{"compound": "ZrTiGe2Te2", "space_group": "P4mm", "method": "r²SCAN+rVV10", "elastic constant (C11) [GPa]": 181, "elastic constant (C12) [GPa]": 47.8, "elastic constant (C13) [GPa]": 32.1, "elastic constant (C33) [GPa]": 32.3, "elastic constant (C44) [GPa]": 36.0, "elastic constant (C66) [GPa]": 84.4}
{"compound": "Sc3Pt3CuGe2", "space_group": "P-62m", "method": "r²SCAN", "colour CIELAB (L*)": 73, "colour CIELAB (a*)": -3, "colour CIELAB (b*)": -1, "colour CIELAB (C*)": 3}